Computed values

PBEsol predicts that CoAu (P4/mmm) has an average DOS within approximately ±0.4 eV of the Fermi level of 1.297 states/eV per atom, a degree of spin polarisation around EF of -77.44 %, a largest atomic spin magnetic moment of 1.702 μ_B, a direction-averaged ωp of 6.632 eV, a basal-plane Drude plasma energy ħω_p of 6.658 eV and an intraband plasma energy for polarisation parallel to the c axis of 6.580 eV.
GFN1-xTB (tight binding) gives Co2PtNi3Si6 (Pm) a shear modulus (VRH average) of 37.67 GPa, a Young's modulus (Voigt–Reuss–Hill average) of 102.3 GPa and a Poisson's ratio νH in the Hill approximation of 0.358.
PBE+D3(BJ) gives a 2D form of HfSeTe (P3m1) (thickness of 5 layers) (remark: doubtful) a work function of 4.85 eV.
PBE predicts that a (001)-oriented surface of ordered Sn₀.₅Si₀.₅O₂ (P4̄2₁m) (film thickness 11.9 Å) has a work function of 5.17 eV.
EAM (force field) gives the (10-10) surface of hcp Ag (P63/mmc) (7.5 Å film) a γ_surf of 0.66 J/m2. In experiments on Ag (Fm-3m), the mean surface energy is 1.1 J/m² (solid-vapour, at the melting point).
HSE06@PBE predicts that W₂Mo₂S₅Se₃ (P3m1) has a computed max. energy gap near EF of 0.815 eV and a computed energy gap between occupied and unoccupied states of 0.815 eV.
r2SCAN gives Mo₃Co₃Ge₂Si₂ (Pm) an a-axis lattice constant of 5.860 Å, a lattice parameter b of 3.548 Å, a cell length c of 6.690 Å, a ρ of 7.952 g/cc, a mean NN distance of 2.319 Å and an angle between the a and c axes of the conventional cell of 90.08 deg.
LDA gives neutral antisite Ta on the Ti sublattice in Ti₂TaRu₃ (P4/mmm) (24-atom simulation cell) an average outward displacement of the defect's nearest neighbors of 0.017 Å and a largest displacement of a host atom of 0.024 Å.
r2SCAN predicts that the (0001) surface of δ-Al3Ni2 (P-3m1) (19.6 Å film) has a work function of 4.33 eV.
PBE+D3(BJ) gives a 2D form of SrSbSe₃ (R3̄) (1-layer) a ΔEf of -0.70 eV atom⁻¹.
MACE-MPA-0 (machine-learned potential) predicts that Hg5Se4Te (I-4m2) has a volume per atom of 32.3 Å^3/atom.
revPBE predicts that TaW₂ (P3̄m1) (remark: doubtful) has a mean Fermi speed of 7.052 10⁵ m/s.
PBE gives the (010) surface of Ti2SiTe6 (C2/m) (7.3 Å film) an electron affinity (EA) of 4.75 eV.
PBEsol gives a 2D form of WSeTe (remark: doubtful) an ionization energy of 5.34 eV.
optB88-vdW predicts that a (010)-oriented surface of Ti₆CN₅ (C2/m) (film thickness 4.5 Å) has a work function of 3.11 eV.
PBEsol predicts that a Cs-for-Sr substitution in SrAu₅ (P6/mmm) (25% Cs-doped) has an average DOS within approximately ±0.4 eV of the Fermi level of 0.345 states/eV per atom.
HSE06+D3(BJ) gives the (110) surface of chalcopyrite CuGaSe2 (I-42d) (5.9 Å film) an electron affinity (EA) of 4.54 eV. Experimentally, CuGaSe2 (I-42d) has an electron affinity of 4 eV.
MACE-MPA-0+D3(BJ) (machine-learned potential) gives a 2D form of ordered WS₁.₅Se₀.₅ (Pm) (thickness of 2 layers) an energy of cleavage of 0.52 J/m2.
PBEsol predicts that a 2D form of GeBi₂Te₄ (R3̄m) (thickness of 2 layers) has an ionization energy of 5.01 eV.
r2SCAN predicts that the (001) surface of ZrTiSi4 (P2/c) (4.3 Å film) has a work function of 3.64 eV.
r2SCAN predicts that ScCoSi (Pnma) has an average DOS within approximately ±0.4 eV of the Fermi level of 0.466 states/eV per atom.
WC predicts that a neutral Zr vacancy in ZrTi3N4 (Pm-3m) (32-atom cell) has an average DOS within approximately ±0.4 eV of the Fermi level of 0.394 states/eV per atom.
PW91 predicts that a (001)-oriented surface of pyrite FeS₂ (film thickness 10.7 Å) (remark: doubtful) has an ionization energy of 5.03 eV.
LDA predicts that a neutral Ca vacancy (next to 3 O and 3 S) in Ca6O4SeS (P-3m1) (36-atom cell, from the pure elements) (remark: doubtful: it includes the strain energy of another functional's geometry) has a formation enthalpy of 5.71 eV.